{"formula": "melt-quenched amorphous GeAs4Te5", "xc": "r2SCAN+rVV10", "remark": "a learned potential made the glass; this method failed its lab check; its conductivities tend to be low", "Allen-Feldman thermal conductivity at 300 K [W/(m K)]": 0.132, "thermal diffusivity at 300 K [mm²/s]": 0.105}
{"formula": "melt-quenched amorphous W-N-Mo (39 at.% N and 5 at.% Mo, balance W)", "xc": "r2SCAN", "remark": "a learned potential made the glass; not converged", "thermopower at 300 K [μV/K]": -0.2}
{"formula": "amorphous Hf67Zr20Si13 oxide", "xc": "r2SCAN with HSE06's shift", "remark": "a learned potential made the glass", "calculated Tauc gap [eV]": 5.405, "refractive index at 633 nm": 2.043}
{"formula": "melt-quenched amorphous Nb2O5", "case": "F interstitial (F(i)), mean over sites", "xc": "r2SCAN", "remark": "the same calculation in HSE06 failed its lab check; a learned potential made the glass", "transition level above valence band (0/-1) [eV]": 0.21}
{"formula": "melt-quenched amorphous Sn-In-Al-Ga-O (cation ratio Sn:In:Al:Ga = 40:28:25:7)", "xc": "r2SCAN+rVV10", "remark": "a learned potential made the glass", "density [g/cm³]": 5.97}
{"formula": "melt-quenched amorphous SiN1.333", "case": "Ir replacing Si (Ir(Si)), mean over sites", "xc": "HSE06", "remark": "this method missed its lab check in oxides; a learned potential made the glass; often inside a band", "vertical level above valence band (charge 0 to +1) [eV]": 0.03, "vertical level below conduction band (charge 0 to +1) [eV]": 4.17, "vertical level above valence band (charge -2 to -3) [eV]": 4.33, "vertical level below conduction band (charge -2 to -3) [eV]": -0.03}
{"formula": "amorphous Ga22S30Se27Te21", "xc": "r2SCAN+rVV10", "remark": "a learned potential made the glass", "harmonic heat capacity (500 K) [J/(g K)]": 0.332, "harmonic heat capacity (600 K) [J/(g K)]": 0.335}
{"formula": "melt-quenched amorphous AlN", "case": "N self-interstitial (N(i))", "xc": "HSE06", "remark": "this method failed its lab check in oxides; a learned potential made the glass", "standard deviation over sites of the transition level above valence band (+1/0) [eV]": 0.24, "standard deviation over sites of the transition level above valence band (0/-1) [eV]": 0.28, "standard deviation over sites of the transition level above valence band (-1/-2) [eV]": 0.70, "standard deviation over sites of the transition level above valence band (-2/-3) [eV]": 0.44, "standard deviation over sites of the transition level above valence band (+1/-1) [eV]": 0.22, "standard deviation over sites of the transition level above valence band (-1/-3) [eV]": 0.50}
{"formula": "melt-quenched amorphous Ga-Sn-O (cation ratio Ga:Sn = 78:22)", "xc": "r2SCAN+rVV10", "remark": "a learned potential made the glass", "electronic dielectric constant": 3.78, "static dielectric constant": 12.8}
{"formula": "melt-quenched amorphous Te-Si (31 at.% Si, balance Te)", "xc": "r2SCAN with HSE06's shift", "remark": "a learned potential made the glass", "refractive index at 1550 nm": 2.976}
{"formula": "melt-quenched amorphous Al2HfO5", "case": "Ag interstitial (Ag(i)), mean over sites", "xc": "r2SCAN", "remark": "the same calculation in HSE06 failed its lab check; a learned potential made the glass", "transition level above valence band (+3/+2) [eV]": -0.12, "transition level above valence band (+2/+1) [eV]": 0.34, "transition level above valence band (+1/0) [eV]": 3.91, "transition level above valence band (0/-1) [eV]": 3.15, "transition level above valence band (+3/+1) [eV]": 0.11, "transition level above valence band (+1/-1) [eV]": 3.53}
{"formula": "melt-quenched amorphous Si22.9Al11.6Zr4.3O40.4N20.8", "xc": "r2SCAN+rVV10", "remark": "a learned potential made the glass; this method failed its lab check; its conductivities tend to be low", "Allen-Feldman thermal conductivity (100 K) [W/(m K)]": 0.444, "Allen-Feldman thermal conductivity (150 K) [W/(m K)]": 0.671, "Allen-Feldman thermal conductivity (200 K) [W/(m K)]": 0.840, "Allen-Feldman thermal conductivity (250 K) [W/(m K)]": 0.966, "Allen-Feldman thermal conductivity (400 K) [W/(m K)]": 1.19, "Allen-Feldman thermal conductivity (500 K) [W/(m K)]": 1.26}
{"formula": "amorphous Hf77Ta17Al6 oxide", "xc": "r2SCAN+rVV10", "remark": "a learned potential made the glass", "mean Born charge (Al) [e]": 3.12, "mean Born charge (Hf) [e]": 5.00, "mean Born charge (O) [e]": -2.45, "mean Born charge (Ta) [e]": 5.78}
{"formula": "melt-quenched amorphous La2O3", "case": "Ru replacing La (Ru(La)), mean over sites", "xc": "r2SCAN", "remark": "the same calculation in HSE06 failed its lab check; a learned potential made the glass", "transition level above valence band (+3/+2) [eV]": 0.21, "transition level above valence band (+2/+1) [eV]": 1.56, "transition level above valence band (+1/0) [eV]": 1.70, "transition level above valence band (0/-1) [eV]": 2.31}
{"formula": "melt-quenched amorphous Ti-Bi-Si-O (cation ratio Ti:Bi:Si = 85:8:7)", "xc": "r2SCAN+rVV10", "remark": "a learned potential made the glass", "harmonic heat capacity (500 K) [J/(g K)]": 0.714, "harmonic heat capacity (600 K) [J/(g K)]": 0.742}
{"formula": "amorphous Sn59Al25Ga16 oxide", "xc": "r2SCAN with HSE06's shift", "remark": "a learned potential made the glass", "refractive index at 633 nm": 1.970}